Compound & Case & Functional & Remark & Result \\
\hline
4H-silicon carbide & O-vacancy pair (OC–VC), hexagonal and quasi-cubic C sites, net spin 0 μB at charge 0 and 1 μB at charge -1, metastable configuration at charge 0 & DD-r2SCAN & such values missed their lab check & E$_{em}$^vert (e⁻ capture, initial q = 0) 0.06 eV; vertical absorption energy for exciting an electron from the defect at charge -1 to the conduction band 0.82 eV; vertical emission energy for radiative capture of a hole by the defect in charge state -1 2.69 eV; vertical photoionisation energy for hole release from charge state 0 3.45 eV \\
clean Si(100) (p(2×2), buckled dimers) & one impact of a neutral 25 eV Br atom, at normal incidence, lateral offsets 1.79 Å from Si at the top and 0.84 Å from Si 1.4 Å down from the top, surface at 0 K & r2SCAN+rVV10 on r2SCAN geometries & not checked against measurements; a longer run might end differently; one trajectory, not a mean & energy of the relaxed slab containing the Br, plus the ejecta at rest, minus that of the untouched slab and the free projectile -1.59 eV \\
bare (001) surface of monoclinic ZrO$_2$ & etch step Br2(g) → Br (on 1 O) + Br (on 2 Zr), with the surface's O-Zr and Zr-O formed, and O-Zr and Zr-O parted (Br2 breaking its Br-Br bond), A = 1.07 nm² per surface cell & ωB97M-V//r2SCAN+rVV10 & not checked against measurements; the surface is metastable, as it has a lower form & ΔE from the separated reactants to the product -1.71 eV \\
reactant-complex minimum on the gas-phase potential energy surface for the protolysis TaCl$_5$ + CH$_3$C(O)OH → Ta(CH$_3$C(O)O)Cl$_4$ + HCl & 2S+1 = 1 & ωB97X-D3(BJ) & - & H–Cl distance (bond formed in the reaction) 2.07 Å; hydrogen-chlorine bond order from Mayer analysis for the bond that the reaction forms 0.15 \\
theta-alumina & Mg incorporated on the Al sublattice (MgAl), charge 0, spin 1/2, on the Al site with 6 O at a mean 1.93 Å, about C1 symmetry, nucleus: O with 3 Al at 1.77 to 1.87 Å, 2.64 Å from the atom with the most spin & r2SCAN on HSE06 geometries & HSE06, which gave the structure, may spread the hole too far; in a test radical the isotropic part was over 25% off the all-electron value & ¹⁷O isotropic hyperfine coupling constant -11.1 MHz; ¹⁷O anisotropic HFCC A$_{aniso}$ (A∥ = A$_{iso}$ + 2A_aniso) -10.7 MHz \\
V_Ga near the Al$_2$O$_3$/(110)-oriented In$_{0.5}$Ga$_{0.5}$As interface & 5.0 Å into the In$_{0.5}$Ga$_{0.5}$As from interface 1, the upper (110) face of In$_{0.5}$Ga$_{0.5}$As against Al$_2$O$_3$, site bonded to 4 As & DFT-HSE06 & one site in one model & net magnetic moment (spin only) in charge state -1 0.00 μ_B; shortest As···As separation across the vacancy, charge state -1 3.59 Å \\
dissociation of adsorbed ScBr$_3$ to adsorbed ScBr$_2$ and Br on Sc/Si-terminated ScSi(010) (unit cell with c < a < b) & - & harmonic transition-state theory on optB88-vdW//rev-vdW-DF2 & the same calculation in rev-vdW-DF2 missed its lab check on barriers & log10(k$_f$/s⁻¹) at 200 °C 5.8; log10(k$_f$/s⁻¹) at 300 °C 7.0; log10(k$_f$/s⁻¹) at 400 °C 7.9; log10 of the reverse reaction rate per site in s⁻¹ at unit coverages and 300 °C 11.0; log10 of the reactive sticking probability at 300 °C 0.0 \\
16-formula-unit rock-salt MgO cell with 1 Hf on the Mg sublattice and 1 empty Mg site & lowest-energy configuration found, zero stress, space group I4/mmm, pseudocubic axes with a ≤ b ≤ c & PBEsol on r2SCAN+rVV10 geometries & not checked against measurements & avg. O Born effective charge (BEC, aa component) -2.03 e; site-averaged b-axis Born effective charge of oxygen -2.03 e; average dynamical effective charge of oxygen in the c direction -2.02 e \\